Simulation summary

TaNb2AsO10 (Pm, no. 6) (-3% uniaxial strain along [010], other dimensions held) was studied in DFT-HSE06, where its computed smallest direct gap equals 2.478 eV.
W4SSe7 (Pm, no. 6) (-1% biaxial strain in the (001) plane) was studied in GFN1-xTB (tight binding), where its hole mass (harmonic mean over directions) equals 0.901 m_e, its energy relative to the unstrained cell equals 2.427 meV/atom and its mean in-plane stress, positive in tension equals -2.136 GPa.
Ba2TiSnO6 (Fm-3m, no. 225) (+2.25% biaxial strain in the (110) plane, other dimensions held) was studied in DFT-PBE, where its energy relative to the unstrained cell equals 14.09 meV/atom and its mean in-plane stress, positive in tension equals 7.191 GPa.
zinc-blende GaP (F-43m) was studied in GW (G0W0 from PBE), where its computed band gap equals 2.2 eV. As measured, it has a band gap of 2.24 eV (sphalerite, 298 K).